DFT results

The reaction Sr(py)2* + 2 F* → Sr vacancy + SrF2(py)2(g) (py = pyridine) at a top Sr atom (originally bonded to 7 F) on SrF₂ (111) (cell area 1.29 nm²) was studied in RPBE//r2SCAN+rVV10 (remark: not checked against measurements; a state may be metastable; crowded by its periodic images), where its etch product desorption energy equals 3.20 eV.

A carbon substitutional on sulfur in cubic ZnS was studied in HSE06 (remark: the host's gap may be too narrow), where its (+3/+2) defect level above the top of the valence band equals 0.46 eV, its (+3/+2) defect level below the bottom of the conduction band equals 2.92 eV, its (-1/-2) defect level above the top of the valence band equals 1.95 eV and its (-1/-2) defect level below the bottom of the conduction band equals 1.43 eV.

An ordered alloy formed by replacing 1 out of every 6 Ga atoms with Sc in GaN in P6₃mc (wurtzite-type, uncharged Ga₅ScN₆ cell in space group P31m, under pure shear stress along [1̄21̄0] on (101̄0), remaining stresses relaxed) was studied in r²SCAN, where its strain along the plane normal under 1.4% shear equals 0.0 %, its strain along the plane normal under 3.5% shear equals 0.1 %, its strain along the plane normal under 7% shear equals 0.4 %, its strain along the plane normal under 10.5% shear equals 0.9 %, its strain along the plane normal under 14% shear equals 1.4 % and its strain along the plane normal under 17.5% shear equals 2.1 %.

Within HSE06, an antimony substitutional on aluminum in luzonite Ga₃AlAs₄ (alloy with an ordered atomic arrangement) is found to have a nearest-neighbour distance d_NN of Sb (neighbour: As), charge +2 of 2.59 angstrom and a Sb displacement from the ideal lattice site, charge state +2 of 0.00 angstrom.

Within DD-PBE0 on HSE06 geometries, a complex of a scandium substitutional on silicon and an oxygen substitutional on carbon in 4H-SiC (4H polytype, charge 0, spin 1/2, on the hexagonal site of C and the quasi-cubic site of Si, about C1 symmetry, nucleus: Si with 4 C at 1.87 to 1.89 Å, 2.93 Å from the atom with the most spin) (remark: the isotropic part lacks core polarization) is found to have a ²⁹Si Fermi contact term of -33.3 MHz and a ²⁹Si anisotropic hyperfine parameter b (with A∥ = a + 2b) of -2.85 MHz.

Within RPBE//rev-vdW-DF2, the reaction Zr(CH3O)(MeCp)2(CH3)* → Zr(CH3O)(MeCp)2(CH2)* + H* on Si-terminated ZrSi2(021) (axes c < a < b) (remark: this method puts whole depositions too far uphill) is found to have an energy of reaction with all species adsorbed separately of -0.50 eV.

the wet-etch step in which aqueous H₂O₂ breaks the W-O bond of the WO₃ cluster model WO₂(OH)-OWO₂OH while keeping its own O-O bond (1 M etchant, 3 more waters treated explicitly, bond from the metal to the incoming group forms first) was studied in ωB97M-V/SMD//B3LYP-D4 (remark: this method missed its lab check; includes the metal's uptake of water; the metal may hold too few waters; forms with a further bridge, which can be much lower, were left out), where its electronic energy ΔE of the first TS (formation of the tungsten-oxygen bond) with the isolated reactants as zero equals -97.9 kJ/mol, its electronic energy of the first intermediate (bond intact, new non-water ligand on the metal) relative to the separated reactants equals -114.9 kJ/mol, its ΔE_elec of the H-transfer transition state TS2 vs. separated reactants equals -85.4 kJ/mol, its electronic energy, with respect to the isolated reactants, of the second intermediate with the bond unbroken and a new group other than H2O bound to the metal centre equals -108.6 kJ/mol and its ΔE_el(TS3, W–O cleavage + H transfer) vs. separated reactants equals -78.2 kJ/mol.

Within rev-vdW-DF2, an ordered monolayer of the sulfonic acid C12H26O3S (R-SO3H → RSO3* + H*, R = dodecyl, H* on a surface anion) on bare tetragonal SrTiO3(001), SrO-ended (packing density 4.95 molecules/nm², 3 per supercell) (remark: this kind of calculation missed its lab check) is found to have a coating thickness t (highest atom of the surface before coating to highest atom of the monolayer, H ignored) of 16.4 angstrom.

the transition state of the gas-phase abstraction Sc(Me-amd)Cp2 + CH3 → Sc(CH3NC(CH2)NCH3)Cp2 + CH4 (doublet path; Me-amd: N,N'-dimethylacetamidinate) was studied in ωB97X-D3(BJ), where its r(C–H) for the bond being broken equals 1.30 angstrom, its Mayer bond order (MBO) of the C–H bond being broken equals 0.55, its forming C–H bond length equals 1.39 angstrom and its BO_Mayer(C–H) of the forming bond equals 0.50.

Within r2SCAN with a full core hole, an O atom (neighbours Ga at 1.87 Å (which has 3 O), Ga at 1.88 Å (5 O), Ga at 1.98 Å (5 O); 3.06 Å from the defect) at an O vacancy (charge 0; the missing O was bonded to 3 Ga; nearest metals Ga at 1.4 Å, Ga at 1.6 Å, Ga at 2.0 Å, Zn at 3.4 Å and Ga at 3.5 Å) in amorphous GaZnO_x (Ga/Zn = 2/1) (1 eV line broadening, absolute energy scale set by the measured peak of ZnO) (remark: such values missed their lab check; a learned potential made the glass) is found to have a position of the 5th of 5 absorption peaks at the O K edge of 546.5 eV.

Within DD-r2SCAN, a complex of an oxygen vacancy and a titanium substitutional on gallium in β-Ga₂O₃ in C2/m (6 O around the Ga site (mean 2.00 Å) and 3 Ga around the O site (mean 1.87 Å), M = 0 μ_B for charge +1, 1 μ_B for charge 0) (remark: the pair isn't bound at some charges) is found to have a (+1/0) defect level above the top of the valence band of 3.79 eV and a (+1/0) defect level below the bottom of the conduction band of 1.75 eV.

An ordered monolayer of the carboxylic acid C19H38O2 (R-COOH → RCOO* + ½ H2, R = octadecyl) on clean Pd(111) (packing density 4.36 molecules/nm², 2 per supercell) was studied in optB88-vdW on rev-vdW-DF2 geometries (remark: not checked against measurements; r2SCAN+rVV10's magnetism here may be an artefact; noisy by about 0.05 eV), where its work function of the bare surface equals 5.58 eV.

Within LAK on r2SCAN geometries, an O atom (bonded to 1 Ga and 2 Zn; 3.44 Å from the defect) at two interstitial H from a split H2 (charge 0; as one H on metal and a hydroxyl; the metals nearest to either H are Zn at 1.7 Å, Zn at 1.7 Å, Zn at 2.3 Å, Ga at 2.4 Å and Ga at 2.6 Å) in low-density amorphous structure of InGaZnO₄ at 5.53 grams per cubic centimetre (remark: such values missed their lab check; a learned potential made the glass) is found to have a ¹⁷O quadrupolar coupling constant C_Q of 5.12 MHz.

In–O bond rupture by aqueous HF attack on indium silicate modeled as the [In(OH)₃–OSi(OH)₃]⁻ cluster (1 M etchant, 3 more waters treated explicitly, bond from the metal to the incoming group forms first) was studied in ωB97M-V/C-PCM//B3LYP-D4 (remark: this method missed its lab check; includes the metal's uptake of water; the metal may hold too few waters; forms with a further bridge, which can be much lower, were left out), where its Gibbs free energy of the first transition state (In-F bond formation) relative to the separated reactants at 25 °C equals -19.1 kJ/mol, its free energy at 25 °C of the second activated complex (2 hydrogen transfers) relative to the sum of the individual reactant free energies equals -25.0 kJ/mol and its relative Gibbs energy of TS3 (In-O scission, 25 °C, separated reactants = 0) equals -26.6 kJ/mol.

Within transition-state theory on r2SCAN+rVV10, a single manganese adatom on iridium (111) subjected to 3% in-plane biaxial compression (remark: not checked against measurements; only a scale, as the barrier is under 3 kT) is found to have a Γ_hop per path in the easiest direction at 400 °C of 1.8e+11 s⁻¹.

MoOCl₂F₂ + HF → MoOClF₃ + HCl (gas-phase protonolysis) was studied in transition-state theory with Eckart tunneling on PW6B95-D3(BJ)//ωB97X-D3(BJ) (remark: the same calculation in ωB97M-V missed its lab check on rates), where its log₁₀ of the second-order rate constant (cm³ molecule⁻¹ s⁻¹) in the infinite-pressure limit at 100 °C equals -17.9, its log₁₀ of the second-order rate constant (cm³ molecule⁻¹ s⁻¹) in the infinite-pressure limit at 200 °C equals -16.9, its log₁₀ of the second-order rate constant (cm³ molecule⁻¹ s⁻¹) in the infinite-pressure limit at 300 °C equals -16.2 and its log₁₀ of the second-order rate constant (cm³ molecule⁻¹ s⁻¹) in the infinite-pressure limit at 400 °C equals -15.8.

Within r²SCAN, a Zn atom (with a share of the trapped electrons; neighbours O at 2.00, 2.04 and 2.09 Å; nearest metal Zn at 2.60 Å; 4.53 Å from the defect) at interstitial H (charge -1; as a hydroxyl; nearest metals Zn at 2.5 Å, Zn at 2.5 Å, Zn at 2.5 Å, Zn at 2.6 Å and Zn at 3.1 Å) in amorphous InZnO_x (In/Zn = 1/5) (remark: such values missed their lab check; a learned potential made the glass; it may ionize in a larger cell; metals trap two of the electrons, and in HSE06 such forms are almost never as stable as charge +1) is found to have a ⁶⁷Zn quadrupole coupling constant (C_Q) of -11.6 MHz and an EFG asymmetry parameter η of 0.47.

Within HSE06, a vacant Si site near the boundary between Si₂N₂O and a Si(001) substrate (Δz = 7.8 Å into Si from interface 1, site with coordination 4 (all Si)) (remark: one site in one model; a nearby site is lower; a lower state of another sort isn't counted; this method missed its lab check; includes rebonding) is found to have a defect level for the vertical transition from charge -1 to -2, measured from the silicon valence band edge of 1.28 eV, an E_relax after vertical transition (-1 → -2) of 0.29 eV, a defect level for the vertical transition from charge -2 to -1, measured from the silicon valence band edge of 0.76 eV, an E_relax after vertical transition (-2 → -1) of 0.23 eV and a mass-weighted atomic displacement on charge capture or emission, ΔQ (-1/-2) of 2.3 amu^½ Å.

CH₃NCH* dissociating to CH₂NCH* + H* on Al/Cu-terminated η2-CuAl(001) (b < c < a) was studied in rev-vdW-DF2 (remark: the barrier may be too low, as DFT didn't follow the whole path), where its C-H separation at the saddle point for the dissociating bond equals 2.05 angstrom, its magnitude of the imaginary frequency at the transition state in the rigid-slab approximation equals 145 1/cm, its Bader charge on the adsorbate in the transition state (net) equals -1.76 e and its ZPE(TS) − ZPE(reactant state) equals -0.17 eV.

Within DD-PBE0 on HSE06 geometries, Lu on Hf's site next to Ti on Hf's site in monoclinic HfO2 in P21/c (charge +2, spin 3/2, about C1 symmetry, nucleus: O with 2 Hf at 2.12 to 2.23 Å and 1 Lu at 2.29 Å, 5.08 Å from the atom with the most spin) is found to have a ¹⁷O Fermi contact term of -14.4 MHz, an anisotropic ¹⁷O hyperfine coupling constant b (A∥ = a + 2b) of -38.8 MHz, a C_Q(¹⁷O) of -13.5 MHz and a site spin magnetisation (Voronoi-cell integration) of 0.780 electrons.

the clean InP(110) surface with an adsorbed Mg_3 cluster (unreacted adsorbed state) was studied in PBEsol (remark: the same calculation in r2SCAN+rVV10 missed its lab check; may include a change of the surface itself; the flat form isn't level), where its energy difference between heaped or upright and flat-lying structures (former minus latter) equals 1.57 eV.

Within PBEsol, randomly placed interstitial O atoms in Ni2Al3 in P-3m1 (12.0 per 100 lattice sites, begun near sites of Ni, with those atoms pushed between the sites instead) (remark: not fully relaxed) is found to have a crystallographic density D_x of 4.99 g/cc and a volume dilatation referred to a perfect lattice of as many sites (uncertain by no less than 0.5 percentage points) of 2.7 %.

A freestanding NW (wire axis ∥ [110], D = 1.14 nm) of tetragonal TiAl in P4/mmm (indexed to the four-atom unit cell, 18 atoms per translational repeat, i.e. Al₉Ti₉) was studied in RPBE on rescaled r2SCAN geometries, where its density of states at the Fermi level equals 0.703 states/(eV atom).

Within PBEsol on HSE06 geometries, a complex of a nitrogen vacancy and a beryllium substitutional on aluminum in w-AlN (charge -1, spin 1/2, about Cs symmetry, nucleus: N with 4 Al at 1.86 to 1.94 Å, 4.78 Å from the atom with the most spin, mean of 2 alike) (remark: the sign means little, as η is near 1) is found to have a ¹⁴N quadrupole coupling constant e²qQ/h of 0.21 MHz.

Within r²SCAN, Al at the coherent Rh(111)/Ru(0001) interface (substitutional Rh site, distance to interface 3.3 Å, area per solute atom 0.75 nm², surface unit cell ratio 1:1, rotation angle 0°, Ru strain -0.6% and -0.6%) (remark: not checked against measurements; an idealized interface, with no sites tried inside the Ru) is found to have a segregation energy relative to a substitutional site in bulk Rh (negative = favorable segregation) of 0.05 eV.

Within LAK on r2SCAN geometries, an O atom (bonded to 1 In, 1 Ga and 1 Zn; 3.33 Å from the defect) at interstitial H (charge -1; as H on metal; nearest metals In at 1.8 Å, In at 2.2 Å, Ga at 3.0 Å, Zn at 3.6 Å and In at 3.7 Å) in amorphous In-Ga-Zn oxide (In:Ga:Zn = 3:2:1) (remark: such values missed their lab check; a learned potential made the glass; usually not the lowest form at this charge; includes a lasting rearrangement of the glass) is found to have a ¹⁷O quadrupolar coupling constant C_Q of 5.66 MHz.

a Si vacancy near the interface of nitrided SiO2 on the polar faces of 4H-SiC (5.8 Å into the 4H-SiC from interface 1, the Si face, (0001), of 4H-SiC against nitrided SiO2, at a site bonded to 4 C) was studied in TASK (remark: one site in one model; the same calculation in HSE06 missed its lab check), where its E(-1/-2) − E_V in terms of the 4H-SiC valence band edge equals 1.95 eV and its E(-2/-3) − E_V in terms of the 4H-SiC valence band edge equals 2.85 eV.

The reaction Al(N2H4)2* + 3 F* → AlF3(N2H4)2(g) at the added Al atom (originally bonded to 5 F) on AlF₃/α-AlF₃(011̄2) with one AlF₃ unit added (cell area 1.92 nm²) was studied in rev-vdW-DF2//r2SCAN+rVV10 (remark: not checked against measurements; a state may be metastable), where its etch product desorption energy equals 4.05 eV.

the aqueous cleavage of the Si-O bond of SiF-O at a corner of the cage Si4O6, whose other corners bear H (a cluster model of SiO2) by F⁻ (3 further explicit waters, etchant at 1 mol/L, associative path) was studied in ωB97M-V/SMD//B3LYP-D4 (remark: this method missed its lab check; the change with temperature is unreliable), where its largest free energy barrier at 80 °C measured from the reactants or any preceding minimum equals 46.6 kJ/mol and its log10 k (Eyring, per bond, k in s⁻¹, 80 °C, 1 M etchant) equals 6.0.

Within one-shot HSE06 on r2SCAN+rVV10 orbitals and geometries, a (101̄0)-cut slab of B4 (wurtzite, P63mc) AlN with 6 cationic layers and vacuum on both sides (1 In_Al in a bare 3×2 cell of 92 Å², dopants in the first subsurface cation layer) (remark: not checked against measurements) is found to have a solution energy (taking up wurtzite InN and giving off wurtzite AlN) of 0.502 eV per In.

Within B2GP-PLYP-D3(BJ)//ωB97X-D3(BJ), the gas-phase dissociative ionization e⁻ + SnMe(NMe2) → SnMe + NMe2⁺ (rearranged) + 2 e⁻ (remark: not checked against measurements) is found to have a thermodynamic threshold (T = 0 K) of 8.52 eV.

A phosphorus substitutional on silicon in zircon-type ZrSiO₄ (spin magnetic moments of 1 and 0 μB in charge states -2 and -3, respectively, metastable in charge state -3) was studied in r²SCAN (remark: one charge is never the lowest (negative U); one charge would lose its carrier to a band; this method missed its lab check), where its (-2/-3) defect level above the top of the valence band equals 5.34 eV and its (-2/-3) defect level below the bottom of the conduction band equals -0.11 eV.